Relaxed structures from a DFT study of these cases:
- a 2-atom Pd cluster on bare Si(100), with buckled dimers (p(2×2))
- a single Pd adatom on bare Si(100), with buckled dimers (p(2×2))
- a 3-atom Pd cluster on bare Si(100), with buckled dimers (p(2×2))
- a 4-atom Pd cluster on bare Si(100), with buckled dimers (p(2×2))
- a 5-atom Pd cluster on bare Si(100), with buckled dimers (p(2×2))
- a 6-atom Pd cluster on bare Si(100), with buckled dimers (p(2×2))

They can include metastable forms and reference structures, such as a clean host or a free molecule. Learned potentials proposed many of the starting structures, and made any amorphous part.

A slab (H16Pd5Si56), relaxed in PBEsol with the first 32 atoms held:
77
Lattice="10.8715 0 0 0 10.8715 0 0 0 27.7" pbc="T T F"
H 0.814 0.798 2.007
H 6.227 0.815 2
H 1.92 1.904 2.007
H 7.338 1.927 2
H 3.515 3.532 2.007
H 8.969 3.509 2
H 4.622 4.638 2.007
H 10.08 4.621 2
H 6.25 6.233 2.007
H 0.791 6.251 2
H 7.356 7.34 2.007
H 1.903 7.362 2
H 3.533 8.945 2
H 8.951 8.968 2.007
H 4.644 10.056 2
H 10.057 10.074 2.007
Si 0 0 2.928
Si 5.436 0 2.928
Si 2.718 2.718 2.928
Si 8.154 2.718 2.928
Si 0 5.436 2.928
Si 5.436 5.436 2.928
Si 2.718 8.154 2.928
Si 8.154 8.154 2.928
Si 4.077 1.359 4.287
Si 9.513 1.359 4.287
Si 1.359 4.077 4.287
Si 6.795 4.077 4.287
Si 4.077 6.795 4.287
Si 9.513 6.795 4.287
Si 1.359 9.513 4.287
Si 6.795 9.513 4.287
Si 2.688 0.004 5.632
Si 5.428 2.751 5.603
Si 2.687 5.47 5.644
Si 0.09 8.073 5.63
Si 5.408 8.164 5.632
Si 8.183 10.868 5.638
Si 10.82 2.756 5.67
Si 8.181 5.405 5.656
Si 4.07 4.115 6.922
Si 6.79 6.78 6.924
Si 9.647 9.463 6.922
Si 1.302 1.358 6.964
Si 6.783 1.422 6.96
Si 3.991 9.476 6.995
Si 1.354 6.74 7.148
Si 9.527 4.123 7.15
Si 5.393 0.01 8.22
Si 2.67 2.778 8.192
Si 8.246 8.079 8.189
Si 5.422 5.457 8.282
Pd 8.518 0.31 8.38
Si 0.076 10.85 8.409
Si 8.15 2.782 8.533
Si 2.669 8.178 8.505
Si 10.864 5.444 8.627
Si 6.817 9.452 9.41
Si 4.086 1.474 9.469
Si 1.426 3.909 9.834
Si 6.675 4.16 9.822
Si 4.163 6.801 9.788
Si 9.501 7.016 9.883
Si 1.157 9.388 9.932
Si 9.695 1.609 10.116
Si 3.488 4.705 10.59
Si 7.429 6.227 10.631
Pd 3.664 9.143 10.648
Si 2.299 0.457 10.729
Pd 7.181 1.834 10.657
Si 8.732 10.42 10.822
Si 5.848 7.904 11.062
Si 5.022 3.057 11.165
Si 0.742 2.178 11.328
Si 10.324 8.664 11.414
Pd 6.538 10.073 11.638
Pd 4.446 0.854 11.695

A slab (H16Pd5Si56), relaxed in rev-vdW-DF2 with the first 32 atoms held:
77
Lattice="10.8715 0 0 0 10.8715 0 0 0 27.7" pbc="T T F"
H 0.814 0.798 2.007
H 6.227 0.815 2
H 1.92 1.904 2.007
H 7.338 1.927 2
H 3.515 3.532 2.007
H 8.969 3.509 2
H 4.622 4.638 2.007
H 10.08 4.621 2
H 6.25 6.233 2.007
H 0.791 6.251 2
H 7.356 7.34 2.007
H 1.903 7.362 2
H 3.533 8.945 2
H 8.951 8.968 2.007
H 4.644 10.056 2
H 10.057 10.074 2.007
Si 0 0 2.928
Si 5.436 0 2.928
Si 2.718 2.718 2.928
Si 8.154 2.718 2.928
Si 0 5.436 2.928
Si 5.436 5.436 2.928
Si 2.718 8.154 2.928
Si 8.154 8.154 2.928
Si 4.077 1.359 4.287
Si 9.513 1.359 4.287
Si 1.359 4.077 4.287
Si 6.795 4.077 4.287
Si 4.077 6.795 4.287
Si 9.513 6.795 4.287
Si 1.359 9.513 4.287
Si 6.795 9.513 4.287
Si 2.695 0.001 5.646
Si 5.434 2.746 5.624
Si 0.083 8.076 5.641
Si 5.409 8.166 5.648
Si 8.175 0.001 5.651
Si 10.821 2.754 5.681
Si 8.18 5.408 5.67
Si 2.688 5.469 5.657
Si 4.071 4.115 6.948
Si 9.63 9.462 6.939
Si 1.315 1.368 6.98
Si 6.785 1.416 7.007
Si 6.795 6.787 6.951
Si 4.002 9.483 7.032
Si 9.53 4.123 7.172
Si 1.354 6.745 7.165
Si 2.671 2.786 8.235
Si 8.239 8.09 8.241
Si 5.39 0.016 8.288
Si 5.418 5.468 8.311
Si 0.093 10.833 8.403
Pd 8.551 0.334 8.484
Si 2.667 8.183 8.54
Si 8.155 2.795 8.585
Si 10.867 5.445 8.66
Si 4.043 1.453 9.539
Si 6.828 9.47 9.491
Si 4.148 6.801 9.829
Si 1.419 3.909 9.89
Si 6.683 4.181 9.859
Si 9.507 7.012 9.934
Si 1.163 9.406 9.97
Si 9.694 1.63 10.223
Si 3.436 4.753 10.727
Si 2.289 0.469 10.84
Pd 7.207 1.877 10.817
Si 7.46 6.205 10.758
Pd 3.65 9.135 10.797
Si 8.759 10.42 10.942
Si 5.849 7.895 11.108
Si 4.999 3.082 11.176
Si 0.727 2.22 11.463
Si 10.372 8.634 11.493
Pd 4.451 0.888 11.817
Pd 6.551 10.062 11.755

A slab (H16Pd6Si56), relaxed in r2SCAN+rVV10 with the first 32 atoms held:
78
Lattice="10.8715 0 0 0 10.8715 0 0 0 27.7" pbc="T T F"
H 0.814 0.798 2.007
H 6.227 0.815 2
H 1.92 1.904 2.007
H 7.338 1.927 2
H 3.515 3.532 2.007
H 8.969 3.509 2
H 4.622 4.638 2.007
H 10.08 4.621 2
H 6.25 6.233 2.007
H 0.791 6.251 2
H 7.356 7.34 2.007
H 1.903 7.362 2
H 3.533 8.945 2
H 8.951 8.968 2.007
H 4.644 10.056 2
H 10.057 10.074 2.007
Si 0 0 2.928
Si 5.436 0 2.928
Si 2.718 2.718 2.928
Si 8.154 2.718 2.928
Si 0 5.436 2.928
Si 5.436 5.436 2.928
Si 2.718 8.154 2.928
Si 8.154 8.154 2.928
Si 4.077 1.359 4.287
Si 9.513 1.359 4.287
Si 1.359 4.077 4.287
Si 6.795 4.077 4.287
Si 4.077 6.795 4.287
Si 9.513 6.795 4.287
Si 1.359 9.513 4.287
Si 6.795 9.513 4.287
Si 10.844 2.724 5.626
Si 2.736 5.44 5.636
Si 8.142 5.428 5.632
Si 0.028 8.144 5.636
Si 8.131 0.029 5.657
Si 5.476 2.68 5.677
Si 5.393 8.186 5.658
Si 2.738 10.86 5.655
Si 1.349 1.364 6.931
Si 6.748 6.782 6.938
Si 9.514 9.525 6.924
Si 9.461 4.041 7
Si 4.118 4.081 6.962
Si 1.413 6.814 7.011
Si 6.792 1.323 7.144
Si 4.09 9.556 7.108
Si 2.707 2.736 8.235
Si 8.079 8.214 8.204
Si 10.853 5.434 8.259
Si 0.003 10.868 8.284
Si 5.433 5.446 8.353
Si 8.169 2.699 8.508
Si 2.758 8.153 8.473
Si 5.459 10.843 8.599
Si 9.433 6.836 9.458
Si 1.296 4.032 9.579
Si 3.95 1.437 9.767
Si 4.29 6.922 9.818
Si 1.229 9.458 9.766
Si 9.605 1.244 9.867
Si 6.723 4.063 9.875
Si 6.801 9.298 9.881
Pd 9.148 3.522 10.645
Pd 1.699 7.131 10.636
Si 1.966 0.567 10.676
Si 8.87 10.047 10.668
Si 3.139 5.089 10.786
Si 7.653 6.004 10.807
Si 4.757 3.364 10.949
Si 0.444 2.378 11.148
Si 10.434 8.37 11.121
Si 5.935 7.646 11.377
Pd 9.894 6.119 11.641
Pd 1.146 4.479 11.944
Pd 2.893 2.159 12.014
Pd 4.025 4.495 12.849

A slab (H16Pd6Si56), relaxed in r2SCAN+rVV10 with the first 32 atoms held:
78
Lattice="10.8715 0 0 0 10.8715 0 0 0 27.7" pbc="T T F"
H 0.814 0.798 2.007
H 6.227 0.815 2
H 1.92 1.904 2.007
H 7.338 1.927 2
H 3.515 3.532 2.007
H 8.969 3.509 2
H 4.622 4.638 2.007
H 10.08 4.621 2
H 6.25 6.233 2.007
H 0.791 6.251 2
H 7.356 7.34 2.007
H 1.903 7.362 2
H 3.533 8.945 2
H 8.951 8.968 2.007
H 4.644 10.056 2
H 10.057 10.074 2.007
Si 0 0 2.928
Si 5.436 0 2.928
Si 2.718 2.718 2.928
Si 8.154 2.718 2.928
Si 0 5.436 2.928
Si 5.436 5.436 2.928
Si 2.718 8.154 2.928
Si 8.154 8.154 2.928
Si 4.077 1.359 4.287
Si 9.513 1.359 4.287
Si 1.359 4.077 4.287
Si 6.795 4.077 4.287
Si 4.077 6.795 4.287
Si 9.513 6.795 4.287
Si 1.359 9.513 4.287
Si 6.795 9.513 4.287
Si 5.444 2.686 5.625
Si 10.864 2.749 5.638
Si 8.157 5.451 5.636
Si 8.147 10.861 5.631
Si 2.703 5.456 5.657
Si 0.038 8.109 5.657
Si 5.399 8.193 5.676
Si 2.738 10.856 5.661
Si 1.371 1.373 6.942
Si 4.078 4.06 6.926
Si 9.513 9.471 6.93
Si 6.76 1.306 7.002
Si 9.532 4.131 7.011
Si 6.796 6.829 6.962
Si 1.403 6.81 7.119
Si 4.031 9.508 7.135
Si 5.442 5.416 8.233
Si 0.05 10.813 8.214
Si 2.733 2.722 8.312
Si 8.156 2.697 8.259
Si 8.182 8.142 8.334
Si 0.005 5.471 8.474
Si 5.42 10.86 8.483
Si 2.696 8.179 8.604
Si 9.538 1.288 9.484
Si 6.78 4.039 9.577
Si 1.323 3.95 9.793
Si 4.177 6.673 9.771
Si 9.678 7.049 9.832
Si 6.748 9.317 9.839
Si 4.025 1.48 9.897
Si 1.182 9.571 9.876
Pd 6.264 0.686 10.643
Pd 9.959 4.52 10.617
Si 1.916 0.78 10.677
Si 3.269 4.738 10.738
Si 7.747 6.007 10.65
Si 8.673 10.351 10.777
Si 0.16 2.286 11.126
Si 6.018 7.503 11.122
Si 5.245 3.134 11.171
Si 10.389 8.72 11.364
Pd 8.758 1.712 11.678
Pd 7.451 4.104 11.884
Pd 4.988 5.503 12.005
Pd 6.142 2.044 12.941

A slab (H16Pd6Si56), relaxed in r2SCAN+rVV10 with the first 32 atoms held:
78
Lattice="10.8715 0 0 0 10.8715 0 0 0 27.7" pbc="T T F"
H 0.814 0.798 2.007
H 6.227 0.815 2
H 1.92 1.904 2.007
H 7.338 1.927 2
H 3.515 3.532 2.007
H 8.969 3.509 2
H 4.622 4.638 2.007
H 10.08 4.621 2
H 6.25 6.233 2.007
H 0.791 6.251 2
H 7.356 7.34 2.007
H 1.903 7.362 2
H 3.533 8.945 2
H 8.951 8.968 2.007
H 4.644 10.056 2
H 10.057 10.074 2.007
Si 0 0 2.928
Si 5.436 0 2.928
Si 2.718 2.718 2.928
Si 8.154 2.718 2.928
Si 0 5.436 2.928
Si 5.436 5.436 2.928
Si 2.718 8.154 2.928
Si 8.154 8.154 2.928
Si 4.077 1.359 4.287
Si 9.513 1.359 4.287
Si 1.359 4.077 4.287
Si 6.795 4.077 4.287
Si 4.077 6.795 4.287
Si 9.513 6.795 4.287
Si 1.359 9.513 4.287
Si 6.795 9.513 4.287
Si 5.44 2.687 5.619
Si 10.859 2.751 5.635
Si 8.158 5.451 5.64
Si 8.151 10.866 5.625
Si 2.7 5.467 5.657
Si 0.034 8.11 5.663
Si 5.405 8.188 5.688
Si 2.749 10.835 5.656
Si 1.359 1.341 6.904
Si 4.074 4.064 6.91
Si 9.501 9.475 6.933
Si 6.78 1.33 6.995
Si 9.534 4.134 7.022
Si 6.79 6.811 6.98
Si 1.402 6.821 7.135
Si 4.037 9.499 7.168
Si 2.654 2.753 8.244
Si 0.054 10.801 8.21
Si 8.162 2.706 8.29
Si 5.455 5.372 8.25
Si 8.158 8.159 8.339
Si 5.455 0.011 8.458
Si 10.858 5.498 8.488
Si 2.705 8.158 8.651
Si 9.521 1.251 9.485
Si 6.838 4.075 9.648
Si 1.262 3.878 9.793
Si 4.114 6.516 9.79
Si 9.683 7.105 9.827
Si 6.751 9.388 9.884
Si 1.214 9.639 9.889
Si 3.868 1.79 10.035
Pd 5.941 0.868 10.58
Pd 9.973 4.552 10.622
Si 1.775 0.947 10.718
Si 3.349 4.387 10.744
Si 7.777 6.025 10.706
Si 8.725 10.296 10.775
Si 5.988 7.461 10.98
Si 10.859 2.333 11.248
Si 5.453 3.18 11.405
Si 10.46 8.712 11.383
Pd 8.587 1.64 11.634
Pd 7.549 4.176 12.045
Pd 4.959 5.512 11.957
Pd 6.333 1.951 13.078

A slab (H16Pd6Si56, net moment 2 μB), relaxed in r2SCAN+rVV10 with the first 32 atoms held:
78
Lattice="10.8715 0 0 0 10.8715 0 0 0 27.7" pbc="T T F"
H 0.814 0.798 2.007
H 6.227 0.815 2
H 1.92 1.904 2.007
H 7.338 1.927 2
H 3.515 3.532 2.007
H 8.969 3.509 2
H 4.622 4.638 2.007
H 10.08 4.621 2
H 6.25 6.233 2.007
H 0.791 6.251 2
H 7.356 7.34 2.007
H 1.903 7.362 2
H 3.533 8.945 2
H 8.951 8.968 2.007
H 4.644 10.056 2
H 10.057 10.074 2.007
Si 0 0 2.928
Si 5.436 0 2.928
Si 2.718 2.718 2.928
Si 8.154 2.718 2.928
Si 0 5.436 2.928
Si 5.436 5.436 2.928
Si 2.718 8.154 2.928
Si 8.154 8.154 2.928
Si 4.077 1.359 4.287
Si 9.513 1.359 4.287
Si 1.359 4.077 4.287
Si 6.795 4.077 4.287
Si 4.077 6.795 4.287
Si 9.513 6.795 4.287
Si 1.359 9.513 4.287
Si 6.795 9.513 4.287
Si 0.003 2.742 5.637
Si 5.444 2.684 5.64
Si 8.183 5.432 5.64
Si 8.134 10.865 5.637
Si 2.679 5.457 5.654
Si 0.013 8.119 5.659
Si 5.41 8.198 5.653
Si 2.748 10.863 5.659
Si 1.395 1.39 6.947
Si 4.044 4.057 6.914
Si 6.811 6.832 6.914
Si 9.486 9.473 6.947
Si 6.762 1.302 7.038
Si 9.566 4.113 7.038
Si 1.357 6.804 7.116
Si 4.064 9.519 7.116
Si 5.398 5.474 8.134
Si 0.007 10.865 8.188
Si 8.191 2.681 8.285
Si 2.716 2.753 8.353
Si 8.119 8.156 8.353
Si 0.041 5.436 8.541
Si 2.701 8.171 8.513
Si 5.437 10.831 8.541
Si 6.757 4.115 9.424
Si 9.575 1.297 9.576
Si 4.155 6.717 9.684
Si 1.251 9.621 9.786
Si 4.01 1.426 9.86
Si 1.546 4.06 9.946
Si 9.446 6.862 9.86
Si 6.813 9.325 9.946
Pd 6.271 0.698 10.737
Si 1.916 0.801 10.712
Pd 10.17 4.602 10.736
Si 10.07 8.957 10.712
Si 5.235 3.205 10.934
Si 7.668 5.636 10.934
Si 3.452 4.954 11.049
Si 5.92 7.418 11.048
Si 0.26 2.348 11.155
Si 8.524 10.613 11.157
Pd 8.807 2.067 11.688
Pd 5.581 5.287 12.267
Pd 6.34 2.573 12.773
Pd 8.294 4.532 12.775

A slab (H16Pd6Si56), relaxed in r2SCAN+rVV10 with the first 32 atoms held:
78
Lattice="10.8715 0 0 0 10.8715 0 0 0 27.7" pbc="T T F"
H 0.814 0.798 2.007
H 6.227 0.815 2
H 1.92 1.904 2.007
H 7.338 1.927 2
H 3.515 3.532 2.007
H 8.969 3.509 2
H 4.622 4.638 2.007
H 10.08 4.621 2
H 6.25 6.233 2.007
H 0.791 6.251 2
H 7.356 7.34 2.007
H 1.903 7.362 2
H 3.533 8.945 2
H 8.951 8.968 2.007
H 4.644 10.056 2
H 10.057 10.074 2.007
Si 0 0 2.928
Si 5.436 0 2.928
Si 2.718 2.718 2.928
Si 8.154 2.718 2.928
Si 0 5.436 2.928
Si 5.436 5.436 2.928
Si 2.718 8.154 2.928
Si 8.154 8.154 2.928
Si 4.077 1.359 4.287
Si 9.513 1.359 4.287
Si 1.359 4.077 4.287
Si 6.795 4.077 4.287
Si 4.077 6.795 4.287
Si 9.513 6.795 4.287
Si 1.359 9.513 4.287
Si 6.795 9.513 4.287
Si 2.711 0.013 5.631
Si 2.705 5.436 5.635
Si 0.007 8.136 5.635
Si 5.448 8.148 5.631
Si 8.146 0.018 5.652
Si 5.459 2.705 5.652
Si 10.826 2.759 5.659
Si 8.192 5.393 5.66
Si 1.348 1.409 6.945
Si 6.844 6.785 6.948
Si 4.092 4.091 6.959
Si 1.311 6.741 7.018
Si 4.081 9.517 6.965
Si 9.531 9.522 6.959
Si 6.836 1.396 7.072
Si 9.483 4.049 7.157
Si 10.856 0.067 8.271
Si 2.676 2.79 8.286
Si 5.507 5.416 8.274
Si 2.706 8.137 8.282
Si 8.23 8.108 8.288
Si 5.438 10.87 8.343
Si 10.864 5.426 8.525
Si 8.134 2.695 8.616
Si 4.04 6.684 9.549
Si 1.253 9.471 9.546
Si 4.02 1.405 9.604
Si 6.846 9.454 9.606
Si 9.55 1.199 9.884
Si 1.355 3.968 9.864
Si 6.64 4.112 9.889
Si 9.408 6.787 9.867
Pd 4.112 9.537 10.413
Pd 0.932 6.362 10.742
Si 2.263 0.383 10.946
Si 5.823 7.695 10.947
Si 0.563 2.072 10.987
Si 3.154 5.003 10.985
Si 7.514 5.995 10.996
Si 10.447 8.585 10.986
Si 4.793 3.224 11.071
Si 8.668 10.225 11.074
Pd 3.649 7.154 11.825
Pd 1.729 9.081 11.822
Pd 4.428 1.005 11.869
Pd 6.455 9.856 11.874

A slab (H16Pd6Si56), relaxed in r2SCAN+rVV10 with the first 32 atoms held:
78
Lattice="10.8715 0 0 0 10.8715 0 0 0 27.7" pbc="T T F"
H 0.814 0.798 2.007
H 6.227 0.815 2
H 1.92 1.904 2.007
H 7.338 1.927 2
H 3.515 3.532 2.007
H 8.969 3.509 2
H 4.622 4.638 2.007
H 10.08 4.621 2
H 6.25 6.233 2.007
H 0.791 6.251 2
H 7.356 7.34 2.007
H 1.903 7.362 2
H 3.533 8.945 2
H 8.951 8.968 2.007
H 4.644 10.056 2
H 10.057 10.074 2.007
Si 0 0 2.928
Si 5.436 0 2.928
Si 2.718 2.718 2.928
Si 8.154 2.718 2.928
Si 0 5.436 2.928
Si 5.436 5.436 2.928
Si 2.718 8.154 2.928
Si 8.154 8.154 2.928
Si 4.077 1.359 4.287
Si 9.513 1.359 4.287
Si 1.359 4.077 4.287
Si 6.795 4.077 4.287
Si 4.077 6.795 4.287
Si 9.513 6.795 4.287
Si 1.359 9.513 4.287
Si 6.795 9.513 4.287
Si 5.44 2.691 5.622
Si 10.866 2.747 5.636
Si 8.155 5.451 5.631
Si 8.146 10.865 5.625
Si 2.698 5.462 5.654
Si 0.034 8.109 5.657
Si 5.404 8.191 5.678
Si 2.746 10.846 5.651
Si 1.381 1.365 6.926
Si 4.074 4.068 6.923
Si 9.508 9.477 6.928
Si 6.763 1.315 6.999
Si 9.53 4.131 7.01
Si 6.801 6.827 6.97
Si 1.401 6.814 7.131
Si 4.028 9.5 7.145
Si 5.449 5.41 8.234
Si 0.057 10.815 8.194
Si 2.721 2.726 8.292
Si 8.16 2.699 8.267
Si 8.177 8.157 8.338
Si 5.417 0.003 8.474
Si 10.861 5.477 8.479
Si 2.697 8.171 8.62
Si 9.529 1.255 9.472
Si 6.806 4.062 9.589
Si 1.301 3.904 9.794
Si 4.152 6.612 9.774
Si 9.681 7.082 9.843
Si 6.73 9.328 9.842
Si 4.005 1.536 9.914
Si 1.189 9.609 9.864
Pd 6.195 0.689 10.643
Pd 9.985 4.553 10.615
Si 7.75 6.036 10.65
Si 1.879 0.847 10.673
Si 3.275 4.636 10.757
Si 8.669 10.342 10.77
Si 5.997 7.497 11.093
Si 0.101 2.286 11.178
Si 5.287 3.157 11.199
Si 10.407 8.748 11.368
Pd 8.699 1.704 11.657
Pd 7.482 4.15 11.913
Pd 4.978 5.516 11.989
Pd 6.183 2.053 12.953

A slab (H16Pd6Si56), relaxed in r2SCAN+rVV10 with the first 32 atoms held:
78
Lattice="10.8715 0 0 0 10.8715 0 0 0 27.7" pbc="T T F"
H 0.814 0.798 2.007
H 6.227 0.815 2
H 1.92 1.904 2.007
H 7.338 1.927 2
H 3.515 3.532 2.007
H 8.969 3.509 2
H 4.622 4.638 2.007
H 10.08 4.621 2
H 6.25 6.233 2.007
H 0.791 6.251 2
H 7.356 7.34 2.007
H 1.903 7.362 2
H 3.533 8.945 2
H 8.951 8.968 2.007
H 4.644 10.056 2
H 10.057 10.074 2.007
Si 0 0 2.928
Si 5.436 0 2.928
Si 2.718 2.718 2.928
Si 8.154 2.718 2.928
Si 0 5.436 2.928
Si 5.436 5.436 2.928
Si 2.718 8.154 2.928
Si 8.154 8.154 2.928
Si 4.077 1.359 4.287
Si 9.513 1.359 4.287
Si 1.359 4.077 4.287
Si 6.795 4.077 4.287
Si 4.077 6.795 4.287
Si 9.513 6.795 4.287
Si 1.359 9.513 4.287
Si 6.795 9.513 4.287
Si 8.172 0.008 5.625
Si 5.44 2.729 5.625
Si 10.815 2.784 5.629
Si 5.443 8.129 5.649
Si 2.717 10.838 5.617
Si 8.165 5.42 5.666
Si 2.696 5.457 5.673
Si 0.041 8.126 5.673
Si 1.3 1.361 6.84
Si 6.851 1.416 6.96
Si 4.065 4.074 6.975
Si 6.79 6.747 7.018
Si 4.045 9.453 6.997
Si 9.535 9.513 6.962
Si 9.541 4.146 7.124
Si 1.334 6.759 7.154
Si 2.65 2.646 8.163
Si 5.492 10.852 8.171
Si 10.869 0.087 8.269
Si 8.261 8.07 8.286
Si 8.138 2.784 8.447
Si 5.396 5.4 8.397
Si 2.731 8.116 8.511
Si 0.003 5.442 8.658
Si 4.097 1.336 9.407
Si 6.822 9.447 9.455
Si 1.151 9.513 9.677
Si 9.45 1.327 9.756
Si 1.436 3.817 9.775
Si 6.847 4.22 9.869
Si 4 6.552 9.949
Si 9.507 6.987 10.005
Pd 3.477 8.911 10.715
Pd 7.221 1.864 10.791
Si 4.96 3.022 10.765
Si 0.486 1.93 10.945
Si 5.824 7.784 10.861
Si 7.541 6.149 11.021
Si 8.316 10.492 10.951
Si 3.22 4.621 11.108
Si 10.244 9.008 11.104
Si 3.637 0.353 11.495
Pd 5.95 10.089 11.618
Pd 1.326 10.713 11.721
Pd 2.455 2.466 12.053
Pd 5.127 1.704 12.658

A slab (H16Pd6Si56), relaxed in r2SCAN+rVV10 with the first 32 atoms held:
78
Lattice="10.8715 0 0 0 10.8715 0 0 0 27.7" pbc="T T F"
H 0.814 0.798 2.007
H 6.227 0.815 2
H 1.92 1.904 2.007
H 7.338 1.927 2
H 3.515 3.532 2.007
H 8.969 3.509 2
H 4.622 4.638 2.007
H 10.08 4.621 2
H 6.25 6.233 2.007
H 0.791 6.251 2
H 7.356 7.34 2.007
H 1.903 7.362 2
H 3.533 8.945 2
H 8.951 8.968 2.007
H 4.644 10.056 2
H 10.057 10.074 2.007
Si 0 0 2.928
Si 5.436 0 2.928
Si 2.718 2.718 2.928
Si 8.154 2.718 2.928
Si 0 5.436 2.928
Si 5.436 5.436 2.928
Si 2.718 8.154 2.928
Si 8.154 8.154 2.928
Si 4.077 1.359 4.287
Si 9.513 1.359 4.287
Si 1.359 4.077 4.287
Si 6.795 4.077 4.287
Si 4.077 6.795 4.287
Si 9.513 6.795 4.287
Si 1.359 9.513 4.287
Si 6.795 9.513 4.287
Si 5.46 2.69 5.609
Si 10.846 2.735 5.64
Si 2.703 5.453 5.634
Si 0.026 8.152 5.628
Si 8.166 10.859 5.645
Si 2.689 0.028 5.662
Si 8.163 5.423 5.672
Si 5.424 8.159 5.653
Si 4.083 4.048 6.901
Si 1.302 1.398 7.027
Si 6.826 1.381 7.006
Si 1.338 6.789 7.032
Si 6.762 6.765 7.005
Si 4.022 9.508 7.015
Si 9.551 9.503 6.987
Si 9.564 4.095 7.075
Si 5.588 10.713 8.241
Si 2.559 2.938 8.278
Si 5.383 5.358 8.315
Si 8.239 8.044 8.285
Si 10.848 0.021 8.419
Si 8.209 2.701 8.401
Si 2.697 8.142 8.429
Si 0.134 5.365 8.489
Pd 7.315 9.75 9.526
Si 3.598 6.214 9.575
Si 6.722 3.976 9.707
Si 9.574 6.798 9.836
Si 1.225 9.416 9.772
Si 9.534 1.411 9.924
Pd 1.819 4.504 9.947
Si 3.554 1.817 10.045
Pd 5.105 0.094 10.595
Si 0.469 2.707 10.724
Si 7.547 5.928 10.716
Pd 4.083 8.341 10.73
Si 9.211 9.852 10.871
Si 2.824 10.493 11.103
Si 5.779 2.379 11.208
Pd 7.748 0.777 11.399
Si 10.785 8.214 11.353
Si 6.277 8.944 11.376
Pd 3.807 5.718 11.808
Si 3.724 3.391 11.873
Si 2.09 1.618 12.037
Si 5.882 6.808 12.1

A slab (H16Pd6Si56), relaxed in PBEsol with the first 32 atoms held:
78
Lattice="10.8715 0 0 0 10.8715 0 0 0 27.7" pbc="T T F"
H 0.814 0.798 2.007
H 6.227 0.815 2
H 1.92 1.904 2.007
H 7.338 1.927 2
H 3.515 3.532 2.007
H 8.969 3.509 2
H 4.622 4.638 2.007
H 10.08 4.621 2
H 6.25 6.233 2.007
H 0.791 6.251 2
H 7.356 7.34 2.007
H 1.903 7.362 2
H 3.533 8.945 2
H 8.951 8.968 2.007
H 4.644 10.056 2
H 10.057 10.074 2.007
Si 0 0 2.928
Si 5.436 0 2.928
Si 2.718 2.718 2.928
Si 8.154 2.718 2.928
Si 0 5.436 2.928
Si 5.436 5.436 2.928
Si 2.718 8.154 2.928
Si 8.154 8.154 2.928
Si 4.077 1.359 4.287
Si 9.513 1.359 4.287
Si 1.359 4.077 4.287
Si 6.795 4.077 4.287
Si 4.077 6.795 4.287
Si 9.513 6.795 4.287
Si 1.359 9.513 4.287
Si 6.795 9.513 4.287
Si 2.722 0.002 5.624
Si 8.146 0.01 5.636
Si 2.708 5.44 5.621
Si 0.006 8.139 5.641
Si 5.447 8.147 5.628
Si 5.465 2.701 5.651
Si 10.831 2.757 5.65
Si 8.194 5.39 5.659
Si 1.318 1.36 6.92
Si 4.048 4.057 6.938
Si 6.796 6.744 6.941
Si 1.354 6.766 7.014
Si 4.111 9.532 6.975
Si 9.454 9.464 6.956
Si 6.862 1.392 7.058
Si 9.505 4.053 7.148
Si 10.792 0.021 8.221
Si 2.658 2.71 8.261
Si 5.459 5.353 8.275
Si 8.118 8.07 8.322
Si 2.755 8.15 8.318
Si 5.472 0.02 8.366
Si 0.033 5.45 8.484
Si 8.167 2.694 8.597
Si 1.327 9.576 9.497
Si 4.174 1.548 9.582
Si 4.287 6.869 9.614
Si 6.961 9.589 9.677
Si 1.449 4.023 9.816
Si 9.506 6.848 9.82
Si 9.589 1.204 9.871
Si 6.621 4.041 9.865
Pd 4.47 9.23 10.258
Si 7.387 6.154 10.515
Si 0.812 1.932 10.64
Pd 1.105 6.375 10.595
Si 3.381 4.796 10.901
Si 2.39 0.294 11.033
Si 10.535 8.602 10.982
Si 8.789 10.25 11.118
Si 4.988 3.055 11.28
Si 5.862 7.598 11.562
Pd 4.565 0.731 11.728
Pd 1.871 8.933 11.687
Pd 3.624 6.872 11.846
Pd 6.682 9.725 11.999

A slab (H16Pd6Si56), relaxed in rev-vdW-DF2 with the first 32 atoms held:
78
Lattice="10.8715 0 0 0 10.8715 0 0 0 27.7" pbc="T T F"
H 0.814 0.798 2.007
H 6.227 0.815 2
H 1.92 1.904 2.007
H 7.338 1.927 2
H 3.515 3.532 2.007
H 8.969 3.509 2
H 4.622 4.638 2.007
H 10.08 4.621 2
H 6.25 6.233 2.007
H 0.791 6.251 2
H 7.356 7.34 2.007
H 1.903 7.362 2
H 3.533 8.945 2
H 8.951 8.968 2.007
H 4.644 10.056 2
H 10.057 10.074 2.007
Si 0 0 2.928
Si 5.436 0 2.928
Si 2.718 2.718 2.928
Si 8.154 2.718 2.928
Si 0 5.436 2.928
Si 5.436 5.436 2.928
Si 2.718 8.154 2.928
Si 8.154 8.154 2.928
Si 4.077 1.359 4.287
Si 9.513 1.359 4.287
Si 1.359 4.077 4.287
Si 6.795 4.077 4.287
Si 4.077 6.795 4.287
Si 9.513 6.795 4.287
Si 1.359 9.513 4.287
Si 6.795 9.513 4.287
Si 2.697 0.028 5.639
Si 0.004 8.141 5.643
Si 5.448 8.149 5.637
Si 8.148 0.02 5.669
Si 5.454 2.71 5.662
Si 10.817 2.766 5.666
Si 2.704 5.437 5.65
Si 8.195 5.388 5.659
Si 1.32 1.411 6.97
Si 4.072 4.072 6.989
Si 1.297 6.742 7.039
Si 6.842 6.767 6.951
Si 4.08 9.536 6.962
Si 9.536 9.522 6.988
Si 6.85 1.425 7.092
Si 9.473 4.052 7.175
Si 10.825 0.088 8.325
Si 2.635 2.784 8.332
Si 5.524 5.377 8.284
Si 8.243 8.07 8.294
Si 2.71 8.161 8.293
Si 5.44 0.01 8.358
Si 10.855 5.434 8.568
Si 8.135 2.717 8.683
Si 4.072 6.708 9.513
Si 4.077 1.481 9.632
Si 1.276 9.511 9.589
Si 6.917 9.502 9.563
Si 1.294 3.939 9.92
Si 9.321 6.723 9.926
Si 9.598 1.274 9.967
Si 6.707 4.209 9.969
Pd 3.818 9.812 10.295
Pd 0.909 6.458 10.74
Si 5.909 7.641 10.931
Si 4.763 3.324 11.036
Si 3.116 5.102 11.011
Si 10.35 8.631 10.972
Si 2.098 0.565 11.105
Si 8.577 10.29 11.101
Si 7.577 5.962 11.34
Si 0.422 2.249 11.35
Pd 3.643 7.354 11.738
Pd 6.219 9.864 11.785
Pd 1.569 9.216 11.926
Pd 4.273 1.153 11.974
